Compound & Space group & observed & Theory & Remark & Magnetic moment per atom [μB per atom] \\
\hline
Ba$_3$Fe$_6$O$_6$(AsO$_3$)$_2$(AsO$_4$)$_2$ & P$\bar{1}$, no. 2 & - & r²SCAN+U & the magnetic order is undecided & 0.00 \\
Fe3Ni2Si3 & P63/mcm & - & DFT (PBEsol) & - & 0.00 \\
VSb$_3$S$_6$ & Pmn2$_1$, no. 31 & - & r²SCAN+rVV10 & - & 0.20 \\
TiMoSi$_2$ & P2$_1$/m, no. 11 & - & r2SCAN meta-GGA & the magnetic order is undecided & 0.00 \\
PbTiSe$_3$ & Pnma, no. 62 & - & r²SCAN+rVV10 & - & 0.00 \\
Li2PtCu & F-43m & - & r2SCAN meta-GGA & - & 0.00 \\
Zn$_3$HfPN$_5$ & P2$_1$/c, no. 14 & - & r²SCAN+rVV10 & - & 0.00 \\
CuMnGeO$_4$ & Pnma, no. 62 & - & r²SCAN+U & - & 0.00 \\
NaMg$_6$NiO$_8$ & I4/mmm, no. 139 & - & r²SCAN+U & - & 0.06 \\
AlSn2Se5F & Cmmm & - & r²SCAN+rVV10 & the magnetic order is undecided & 0.03 \\
Bi$_2$S$_5$ & P2$_1$, no. 4 & - & r²SCAN+rVV10 & - & 0.00 \\
Co$_2$Al$_3$Si & P4/nmm, no. 129 & - & r2SCAN meta-GGA & - & 0.00 \\
ScMoO$_4$F & Pnma, no. 62 & - & HSE06 hybrid DFT & - & 0.00 \\
NiIn2Sb3 & P2 & - & r²SCAN+rVV10 & - & 0.00 \\
BaZnW$_2$Te$_6$ & C2/m, no. 12 & - & r2SCAN meta-GGA & - & 0.00 \\
PtInS$_4$ & P$\bar{3}$, no. 147 & - & r²SCAN+rVV10 & - & 0.00 \\
Ba2HfNbTe6 & P-1 & - & r2SCAN meta-GGA & - & 0.00 \\
NiSc$_2$O$_5$ & C2/m, no. 12 & - & r²SCAN+U & - & 0.00 \\
NaMn$_2$P$_2$ & P$\bar{3}$m1, no. 164 & - & r2SCAN meta-GGA & - & 0.00 \\
Ni$_2$Cu & P$\bar{3}$m1, no. 164 & - & r2SCAN meta-GGA & - & 0.42 \\
AlSnTaO6 & P21212 & - & r²SCAN+rVV10 & - & 0.00 \\
AlBO$_3$ & P$\bar{3}$m1, no. 164 & - & r2SCAN meta-GGA & - & 0.00 \\
CuGaSi2 & Cmmm & - & r2SCAN meta-GGA & - & 0.00 \\
Tc$_2$ZnSi$_3$ & P4/nmm, no. 129 & - & r2SCAN meta-GGA & - & 0.00 \\
CdZnTe2 & I-42d & - & r2SCAN meta-GGA & - & 0.00 \\
AlMo$_4$N$_5$ & P3m1, no. 156 & - & r2SCAN meta-GGA & - & 0.00 \\
CaMnO(SeO3) & P1 & - & r²SCAN+U & - & 0.08 \\
BiMnO3 & Pc & BiMnO3 (phase not stated): saturation moment per atom = 0.72 μB (polycrystal, bulk) & r²SCAN+U & - & 0.80 \\
LiNiO$_2$ & I4$_1$/a, no. 88 & - & r²SCAN+U & - & 0.00 \\
MgHBO$_2$ & C2, no. 5 & - & r²SCAN+rVV10 & - & 0.00 \\
Fr$_3$(TeO$_3$)At & P3, no. 143 & - & r²SCANh & - & 0.00 \\
CaCu$_2$O$_3$ & Cmmm, no. 65 & - & r²SCAN+U+rVV10 & - & 0.00 \\